Computed values

Crystal & Space group & Case & Functional & Remark & Result \\
\hline
Sc-O bond breaking by OH⁻(aq) in Sc$_{2}$O$_{3}$ modeled as a Sc(OH)F(H$_{2}$O)-OSc(OH)$_{2}$(H$_{2}$O) cluster & - & extra explicit H2O: 3, etchant: 1 mol/L, reaction type: hydrolysis & r2SCAN-D4/SMD//B3LYP-D4 & this method missed its lab check; includes the metal's uptake of water; the metal may hold too few waters; forms with a further bridge, which can be much lower, were left out & Gibbs energy of the reactant complex relative to the separated reactants (25 °C) -93.6 kJ/mol; Gibbs energy of the transition state relative to the separated reactants (Sc-O breaks, 25 °C) -55.6 kJ/mol; Gibbs energy of the product complex relative to the separated reactants (25 °C) -61.8 kJ/mol \\
gaseous AlMe2(OH) & - & name: hydroxodimethylaluminium & binary-encounter-Bethe (BEB) theory on Hartree-Fock orbitals with an ωB97M-V threshold & not checked against measurements & total electron-impact ionization cross section at 10 eV 0.00602 Å²; total electron-impact ionization cross section at 12 eV 0.296 Å²; total electron-impact ionization cross section at 15 eV 1.10 Å²; total electron-impact ionization cross section at 20 eV 3.59 Å²; total electron-impact ionization cross section at 30 eV 7.05 Å²; total electron-impact ionization cross section at 50 eV 9.88 Å² \\
a-GaZnO (Ga:Zn = 1:5) & - & Zn atom (bonded to 3 O; 3.83 Å from the defect) at an O vacancy (charge 0; the missing O was bonded to 4 Zn; nearest metals Zn at 1.6 Å, Zn at 1.7 Å, Zn at 1.7 Å, Zn at 1.9 Å and Zn at 3.7 Å) & r2SCAN & not checked against measurements; a learned potential made the glass; with the core hole its sign may differ & initial-state Zn 1s binding-energy shift (relative to its element's mean in the defect-free film) 0.64 eV; initial-state Zn 1s binding-energy shift (relative to the same atom without the defect) -0.02 eV \\
amorphous In-Ga-Zn oxide (In:Ga:Zn = 1:4:1) & - & In atom (bonded to 5 O; 3.87 Å from the defect) at an O vacancy holding two H (charge +2; as one H on metal and a hydroxyl; the missing O was bonded to 3 Ga; nearest metals Ga at 1.8 Å, Ga at 2.4 Å, Ga at 2.8 Å, Ga at 2.9 Å and Ga at 3.1 Å) & LAK on r2SCAN geometries & such values missed their lab check, which had only other elements; a learned potential made the glass & quadrupole coupling C_Q of ¹¹⁵In -287 MHz \\
amorphous In-Ga-Zn oxide (In:Ga:Zn = 4:2:3) & - & In atom (bonded to 5 O at 2.07 to 2.30 Å), defect-free, quenched sample 5 & LAK on r2SCAN geometries & such values missed their lab check, which had only other elements; a learned potential made the glass & quadrupole coupling C_Q of ¹¹⁵In 300 MHz \\
gas-phase dissociative electron attachment e⁻ + Ge(OH)(Me-amd) → Ge(Me-amd)⁻ (rearranged) + OH & - & Me-amd: N,N'-dimethylacetamidinato & PBE0-D3(BJ)//ωB97X-D3(BJ) & not checked against measurements & thermochemical threshold energy at 0 K 3.99 eV \\
amorphous-phase InGaZnO$_{4}$ & - & Ga atom (bonded to 5 O; 3.39 Å from the defect) at an O vacancy holding two H (charge 0; as two H on metals; the missing O was bonded to 1 In, 1 Ga and 1 Zn; nearest metals Ga at 1.9 Å, Zn at 2.3 Å, In at 2.5 Å, Ga at 2.8 Å and Ga at 3.1 Å) & r2SCAN & not checked against measurements; a learned potential made the glass; includes a lasting rearrangement of the glass; with the core hole its sign may differ & initial-state Ga 1s binding-energy shift (relative to its element's mean in the defect-free film) -0.22 eV; initial-state Ga 1s binding-energy shift (relative to the same atom without the defect) -0.14 eV \\
single N-for-O substitution in amorphous-phase In$_{2}$O$_{3}$ & - & charge -1, as a nitride ion, with N bonded to In at 2.11 Å, In at 2.11 Å, In at 2.20 Å, In at 2.21 Å & r2SCAN & a learned potential made the glass & highest harmonic wavenumber of the defect's atoms, with the host held 657 cm-1; Bader charge of that N -1.51 e \\
amorphous In-Ga-Zn oxide (In:Ga:Zn = 1:1:2) & - & Zn atom (bonded to 4 O at 1.89 to 2.13 Å), defect-free, quenched sample 3 & r2SCAN with semicore states & such values missed their lab check; a learned potential made the glass & quadrupole coupling C_Q of ⁶⁷Zn 25.7 MHz \\
a free-standing (001) film of 6 cation layers cut from tetragonal (P42/nmc) Hf0.5Zr0.5O2 & - & indexed on a 3.6 × 3.6 × 5.2 Å cell, Hf and Zr in alternate planes, with 4 H2O taken up on each face per 26 Å² cell & one-shot HSE06 on r2SCAN+rVV10 orbitals and geometries & not checked against measurements; the film left that phase as it relaxed, and what it became depends on the search & excess energy per surface area (mean of both faces, relative to the crystal and free H2O at 0 K) -0.855 J/m²; energy relative to the bulk monoclinic (P21/c) phase and free H2O at 0 K -102.4 meV per cation \\
bare Ag(111) & - & ordered monolayer of the thiol C2H6S (R-SH → RS* + ½ H2, R = ethyl) & optB88-vdW on rev-vdW-DF2 geometries & not checked against measurements; without the metal adatoms that real thiolates bind; a small difference, which magnifies errors & reaction energy per added molecule (on going from 3.97 to 4.63 per nm², negative if favourable) -1.0 eV; reaction energy per added molecule (on going from 4.63 to 5.56 per nm², negative if favourable) -0.3 eV \\
otherwise H-covered 4H-SiC(0001) & - & reaction SiH4(g) → SiH3* + H* (dissociative adsorption) at two neighbouring top atoms (bare Si and bare Si), 0.98 nm² cell & RPBE//r2SCAN+rVV10 & not checked against measurements; its electronic state is in doubt & reaction energy (from the separated reactants to the product) -2.37 eV \\
amorphous In-Ga-Zn oxide (In:Ga:Zn = 1:3:2) & - & O atom (bonded to 2 Ga and 1 Zn at 1.84 to 2.00 Å), defect-free, quenched sample 3 & r2SCAN & such values missed their lab check; a learned potential made the glass & quadrupole coupling C_Q of ¹⁷O 4.54 MHz; field-gradient asymmetry η 0.79 \\
β-phase Si$_{3}$N$_{4}$(0001) with surface group densities of 6.0 nm⁻² (NH$_{2}$) and 6.0 nm⁻² (NH) & - & reaction N-H* + GaMe3 → N-GaMe2* + CH4 (first ligand exchange), periodic surface cell, 1.50 nm² & transition-state theory on rev-vdW-DF2//r2SCAN+rVV10 & r2SCAN+rVV10 missed its lab check on barriers & log10 of the rate constant of crossing the barrier in s⁻¹ (from the adsorbed state, 300 °C) 2.2; log10 of the rate constant of crossing the barrier in s⁻¹ (from the adsorbed state, 400 °C) 3.7 \\
cubic Pt & Fm$\bar{3}$m & under [110] uniaxial tensile stress & r2SCAN & a lower, probably false magnetic state was set aside & transverse strain (perpendicular to the load and to [001], at 5% tensile strain) -1.1 % \\
C$_{2}$H$_{6}$* dissociation to 2 CH$_{3}$* on Mo(111) & - & - & optB88-vdW//rev-vdW-DF2 & not checked against measurements & reaction energy (each species adsorbed separately) -0.32 eV \\
unsupported 5-cation-layer ZrO$_{2}$ (001) slab cleaved from the antipolar Pbca phase & - & clean slab, indexed to a 10.1 × 5.3 × 5.1 Å bulk cell & one-shot HSE06 on r2SCAN+rVV10 orbitals and geometries & not checked against measurements; the k-mesh can miss a band edge & ionisation energy (mean of both faces) 7.75 eV; electron affinity (mean of both faces) 2.67 eV; computed band gap (counting any surface states) 5.08 eV \\
a-SiO$_{2}$ functionalized with OH at 4.1 groups/nm² & - & C atom (in C2H4O; bonded to H, O and C, and to O of the surface) of reacted MeCHO (inserted into a surface Si-O bond), θ = 0.69 nm⁻² & HSE06 ΔSCF on r2SCAN+rVV10 geometries & not checked against measurements; one small patch, and a learned potential made the glass; the surface is metastable, as it has a lower form; other products may be lower & core-level C 1s binding-energy shift (relative to C bonded to H, O and C in gaseous MeCHO) 0.06 eV \\
Pb lattice-matched in-plane to an Mo(100) substrate & - & - & RPBE & the same calculation in r2SCAN+rVV10 missed its lab check on wetting & energy per atom to add monolayer 1 from the unstrained bulk metal (negative if it wets) -0.98 eV; energy per atom to add monolayer 2 from the unstrained bulk metal 0.12 eV; change in surface energy from the first monolayer, against the bulk metal -1.55 J/m²; binding energy per atom of the first monolayer against free atoms (positive if bound) 3.48 eV; energy per atom to bury the first monolayer under the substrate's top layer 3.41 eV \\
the aqueous cleavage of the Si-N bond of Si(NH2)2F-NHSiH3 (a cluster model of silicon nitride) by water & - & 6 further explicit waters, in pure water, associative path & LC-ωPBE-D3(BJ)/SMD//B3LYP-D4 & this method missed its lab check; ωB97M-V's Si-N barriers are far below those from measured etch rates & Gibbs energy barrier at 25 °C (largest rise from the reactants or any minimum reached first) 55.9 kJ/mol; log10 of the Eyring rate per bond in s⁻¹ (25 °C, in pure water) 3.0 \\
H-covered Si(001)-(2×1) with rebonded SB step edges, apart from the reacting sites & - & reaction GeH4(g) → GeH3* + H* (dissociative adsorption) at two neighbouring rebonded atoms at a step's foot (bare Si and bare Si), periodic surface cell, 4.73 nm² & r2SCAN+rVV10 & this method missed its lab check on barriers; other bonds change too; the product isn't quite the equation's & reverse barrier 1.17 eV \\
Gd,Ge-codoped t-HfO$_{2}$ (P42/nmc) with 12.5% Gd and 6.25% Ge on the cation sublattice and 3.12% of O sites vacant for charge compensation & - & zero pressure, one Hf$_{26}$Gd$_{4}$Ge$_{2}$O$_{62}$ SQS & LDA & not checked against measurements; the tetragonal cell is distorted, and is tetragonal only on average & mean optical permittivity 5.04 \\
a shorted capacitor of wurtzite Al0.67Sc0.33N (0001) between N-ended VN(111) electrodes & - & 8 cation planes thick, ordered alloy with zigzag chains of the rarer cation, rock-salt VN strained to fit the film, abrupt single-domain model & r2SCAN+rVV10 & not checked against measurements & lower principal strain of the electrode to fit the film (positive if tensile) -2.7 %; higher principal strain of the electrode to fit the film (positive if tensile) -2.3 % \\
ZnO (space group P63mc) doped with 2.6×10²¹ cm⁻³ Hf (6.25% of the Zn sublattice) & - & neutral dopants in a periodic supercell, undoped r2SCAN lattice parameters, without SOC & LAK on r2SCAN geometries & not checked against measurements & Fermi level above the conduction band edge 2.303 eV \\